compound	space group	system	functional	remark	ω_max(Γ) [cm-1]
ScRhGa	Pnma	-	MACE-MPA-0 (machine-learned potential)	without LO-TO splitting	249
chromium monocarbide (CrC)	Fm3̄m	-3% (001) biaxial strain	r2SCAN	doubtful; without LO-TO splitting	569
ordered AlAs₀.₄Sb₀.₆	R3m	-	PET-MAD-S 1.6 (machine-learned potential)	without LO-TO splitting	360
NbCoSi	F4̄3m	cell parameters taken from MoCoSi	r2SCAN	without LO-TO splitting	361
La₆As₂P₃Te	C2/m	-	r2SCAN	without LO-TO splitting	259
Mg3Y3AuSi2	P-62m	-	PET-MAD-S 1.6 (machine-learned potential)	without LO-TO splitting	304
Cd₆Zn	R3̄	-	PBEsol	without LO-TO splitting	145
Ag₂CuSiS₂Se₂	C2	-	PET-MAD-S 1.6 (machine-learned potential)	without LO-TO splitting	454